Computed values

Formula; Symmetry; Case; Functional; Remark; Result
MgMnF5; P-1; -; r²SCAN+U; -; "largest phonon frequency in the Brillouin zone 750 cm-1; frequency of the highest longitudinal optical (LO) mode at the Γ point 750 cm-1; average phonon frequency 303 cm-1; Debye temp. (from avg. phonon frequency) 581 K; widest phononic band gap 7 cm-1; vibrational energy at 0 K 56.3 meV atom⁻¹"
magnesium orthotitanate; P4_122; -; r²SCAN; -; "position of the strongest infrared absorption band 581 cm-1; integrated molar absorption coefficient of the strongest IR band 794 km/mol; infrared intensity sum 6447 km/mol; maximum polar LO phonon wavenumber 782 cm-1"
SrGeIrO6; P-31c; -; r²SCAN; -; "largest phonon frequency in the Brillouin zone 732 cm-1; average phonon frequency 376 cm-1; Debye temp. (from avg. phonon frequency) 721 K; widest phononic band gap 71 cm-1; vibrational energy at 0 K 69.9 meV atom⁻¹; specific heat at constant volume at 298 K 0.372 J/g·K"
Ca5TeSe4; I4/m; at 600 K; r²SCAN+rVV10; -; "grain-interior phonon thermal conductivity parallel to a at 100 nm grain size 2.6 W/(m K); b-axis lattice thermal conductivity of a single 100 nm grain 2.6 W/(m K); phonon thermal conductivity in the c direction inside one 100 nm grain 3.1 W/(m K)"
BiSbTe; Pnma; T/K = 300; r²SCAN+rVV10; -; "κ-weighted median phonon group velocity for transport along the least conductive direction 0.84 km s⁻¹; median phonon scattering time for heat-carrying modes in the direction of poorest heat conduction 26 ps"
Ga4BiAs3; Amm2; electrons in the conduction band; r²SCAN + SOC; The undoped crystal's own electrons and holes change the coefficient by 10 μV/K or more up to 10¹⁹ per cm³ at 300 K, up to 10¹⁹ at 600 K and up to 10²⁰ at 900 K, and the second set's often at heavier doping and lower temperature too. Those values hang on the overlap, and on giving electrons and holes the same relaxation time. r2SCAN can close a real gap. HSE06 gives these bands a gap of 0.04 eV; "Seebeck coefficient S at T = 600 K and doping concentration 1e+18 cm⁻³ -23 uV/K; Seebeck coefficient S at T = 600 K and doping concentration 1e+19 cm⁻³ -52 uV/K; Seebeck coefficient S at T = 600 K and doping concentration 1e+20 cm⁻³ -120 uV/K"
MgZnO2; Pna2_1; -; r²SCAN; signs depend on the cell's orientation; "piezoelectric charge constant (d15) 9.7 pC/N; piezoelectric charge constant (d24) 9.6 pC/N; piezoelectric charge constant (d31) 6.9 pC/N; piezoelectric charge constant (d32) 7.1 pC/N; piezoelectric charge constant (d33) -15.6 pC/N"
Cu2CdGeTe3S; Cm; -; r²SCAN+rVV10; -; "Cu phonon band center 122 cm-1; Cd phonon band center 95 cm-1; Ge phonon band center 180 cm-1; Te phonon band center 116 cm-1; S phonon band center 257 cm-1"
1:2 ordered perovskite barium magnesium tantalate; -; electrons in the conduction band; r²SCAN + SOC; -; "Seebeck coefficient S at T = 900 K and doping concentration 1e+18 cm⁻³ -714 uV/K; Seebeck coefficient S at T = 900 K and doping concentration 1e+19 cm⁻³ -516 uV/K; Seebeck coefficient S at T = 900 K and doping concentration 1e+20 cm⁻³ -326 uV/K; Seebeck coefficient S at T = 900 K and doping concentration 1e+21 cm⁻³ -164 uV/K"
Cr3Ti4(PO4)6; P-1; -; r²SCAN+U; -; net magnetic moment μ 0.00 Bohr magnetons per atom
YBS3; P2_1/c; T/K = 300; r²SCAN; -; "a-axis lattice thermal conductivity 2.1 W/(m K); lattice thermal conductivity along the b axis 2.6 W/(m K); LTC along the c-axis 2.4 W/(m K)"
Heusler Au2ZrIn; Fm-3m; -; r²SCAN; -; "largest phonon frequency in the Brillouin zone 177 cm-1; average phonon frequency 95 cm-1; Debye temp. (from avg. phonon frequency) 183 K; widest phononic band gap 10 cm-1; vibrational energy at 0 K 17.7 meV atom⁻¹; specific heat at constant volume at 298 K 0.163 J/g·K"
terbium orthophosphate; I4_1/amd; T/K = 600; r²SCAN; -; "frequency at 50% cumulative lattice thermal conductivity for 100 nm grains 82 cm-1; frequency at 90% cumulative lattice thermal conductivity for 100 nm grains 290 cm-1"
CuScZrSe4; Imma; -; HSE06 + SOC; -; "intrinsic Scc(300 K) -97 uV/K; intrinsic Scc(600 K) -1 uV/K; intrinsic Scc(900 K) 45 uV/K"
TlNbOBr4; C2; -; r²SCAN+rVV10; -; "Tl phonon band center 40 cm-1; Nb phonon band center 208 cm-1; O phonon band center 423 cm-1; Br phonon band center 109 cm-1"
cadmium sulphide; R3m; p-type carriers; r²SCAN + SOC; -; "max. power factor/τ (T = 300 K) 12 ×10¹⁰ W/(m K² s); max. power factor/τ (T = 600 K) 30 ×10¹⁰ W/(m K² s); max. power factor/τ (T = 900 K) 52 ×10¹⁰ W/(m K² s)"